Simulation summary

Compound  Space group  Case  Method  Remark  Result
I2/γ-TiAl(110) (Al-terminated)  -  -  optB88-vdW//rev-vdW-DF2  the same calculation in rev-vdW-DF2 missed its lab check on binding energies  free energy of adsorption with harmonic vibrational contributions at 200 °C and 10 Pa -0.19 eV; free energy of adsorption with harmonic vibrational contributions at 300 °C and 10 Pa 0.04 eV; free energy of adsorption with harmonic vibrational contributions at 400 °C and 10 Pa 0.27 eV
amorphous InGaZnO4 with a low mass density of 5.53 g cm⁻³  -  O atom (neighbours Ga at 1.82 Å (which has 4 O), Zn at 2.02 Å (5 O), In at 2.08 Å (5 O); 2.38 Å from the defect) at an O vacancy (charge +2; the missing O was bonded to 1 In and 2 Ga; nearest metals In at 2.3 Å, Ga at 2.5 Å, Zn at 2.9 Å, Ga at 3.1 Å and Ga at 3.5 Å)  r²SCAN ΔSCF  not checked against measurements; a learned potential made the glass; without the cell's charged background, about 0.2 eV higher per unit of positive charge  O 1s core-level binding energy shift relative to the O average in the defect-free film 0.46 eV
tetragonal barium titanate  -  point defect Co(Ba), atoms exchanged with reservoirs of the pure elements  rev-vdW-DF2 with HSE06 band edges  the perfect host is probably unstable at 0 K; not checked against measurements  midgap formation energy 6.02 eV; preferred defect charge q with the electron chemical potential at mid-gap 1 e
MoOCl4 adsorbed on Mo(110) precovered with 7.1 CH3 per nm²  -  1.12 nm² cell  RPBE//rev-vdW-DF2  the same calculation in rev-vdW-DF2 missed its lab check on clean surfaces; the layer rearranges into a higher form than its reference, and a lower one may exist  adsorption energy E_ads (negative = bound) 0.04 eV
H/Si0.5Ge0.5(100)-(2×1) with two H per dimer, one on each atom  -  Zr atom (in C6H18N3Zr; bonded to 3 N, and to Si of the surface) of the adsorbed product of the step Si-H* + Zr(NMe2)4 → Si-Zr(NMe2)3* + HNMe2, adsorption density 0.82 nm⁻²  HSE06 ΔSCF on r²SCAN+rVV10 geometries  not checked against measurements; one random arrangement of the alloy; the product may have lower forms; less sure for a transition metal in a compound  core-level Zr 3d5/2 binding-energy shift (relative to Zr bonded to 4 N in gaseous Zr(NMe2)4) -0.24 eV
Hf  P63/mmc  H trapped at a vacancy, H next to 3 Hf  DFT (r2SCAN)  -  smallest ħω of the three localized H modes in a rigid host lattice 94 meV; H vibrational energy ħω (middle of three modes, frozen host lattice) 128 meV; highest of the three localised-mode energies of hydrogen (frozen host) 180 meV
rhombohedral Rh3Se8  No. 148  cell and coordinates from the r²SCAN meta-GGA  DFT (PBEsol)  -  Fermi velocity averaged over the Fermi surface 4.03 ×10⁵ m/s
amorphous SiC:H dielectric whose H atomic fraction is 42% (represented by Si40C44H60)  -  one NH3 molecule, guest in the most stable position of one cell, its centre 2.8 Å from the nearest atom of the empty glass, nearest guest–host pair H–H at 2.36 Å  rev-vdW-DF2 on r²SCAN+rVV10 geometries  not checked against measurements; the glass is a bond-switching model  dissolution energy (referenced to the free gas, negative if favorable) -0.50 eV
unsupported (110) nanosheet comprising 7 cationic layers of m-HfO2 (P21/c)  -  unpassivated  HSE06 on r²SCAN+rVV10 geometries  not checked against measurements  specific surface energy (mean of both faces) 1.70 J/m^2; ΔE vs. bulk monoclinic (P21/c) 573.7 meV per cation; magnitude of the vacuum-level offset between the two faces 0.06 eV
alpha-cristobalite SiO2 (101) surface carrying 4.9 × 10¹⁴ single silanols/cm²  -  band of the C-H stretch of CH bonded to two C and Hf (5 modes per cell) at the reacting site before the step O-Hf(C5H5)(NMe2)2* → O-HfH(C5H5)(NMe2)* + MeN=CH2 (earlier: HfCp(NMe2)3 binds at O-H and loses NMe2 as HNMe2), lateral cell size 1.6 nm²  DFT (PBEsol)  -  mean bond distance of the stretching bonds 1.092 Å
gaseous SnCl(OH)3⁺  -  doublet, cation of: chlorotrihydroxotin  ωB97X-D3(BJ)  -  largest ∠O–Sn–O 111 degrees
O interstitial near the amorphous Al2O3/amorphous InGaZnO4 interface  -  a-Al2O3 side, 5.0 Å from interface 2, nearest neighbors 2 Al and 1 O (q = 0), 3 Al (q = -2)  HISS  one site in one model; the same calculation in HSE06 missed its lab check  (0/-2) charge transition level above the VBM of amorphous InGaZnO4 2.70 eV
the gas-phase dissociation AlEt2Cl → AlEtCl + C2H5  -  -  CCSD(T)//ωB97X-D3(BJ)  not checked against measurements  bond dissociation energy D_0 3.29 eV
cubic ScAl  No. 221  neutral point defect V(Al), Δμ_Al = 0 relative to the pure element  PBEsol on rescaled r²SCAN geometries  not checked against measurements  formation energy E_f 1.54 eV
cubic PtAl  No. 198  freestanding nanowire (growth direction [100], diameter 0.48 nm), 6 atoms per unit cell, composition Al3Pt3, T = 300 K, transport along the wire axis  DFT (r2SCAN)  not checked against measurements; partly reconstructed from the ideal cut  conductance in the ballistic limit 3.00 G₀; ballistic conductance normalised to cross-sectional area 1.30 ×10¹⁵ S/m²; ballistic conductance per unit area normalised by its bulk value 6.45; ratio of electrical conductivity to that of the bulk for a common constant relaxation time 10.9
amorphous Si3N4 with 4.3 F and 4.3 NH per nm²  -  etch step (*N)2SiF2 + CH3F(g) → (*N)SiF3 + *N(CH3) (CH3F breaking the Si-N back bond; once the site has reacted with 1 HF), at the Si that starts bonded to F at 1.58, F at 1.58, N at 1.72 and N at 1.74 Å, whose 1.72 Å bond breaks, 1.16 nm² cell  r²SCAN+rVV10  not checked against measurements; its edge-sharing tetrahedra may be unusually reactive; one patch of a glass that a learned potential made; one site of one small amorphous model; the surface is metastable, as it has a lower form  energy of reaction (infinitely separated reactants to product) -1.08 eV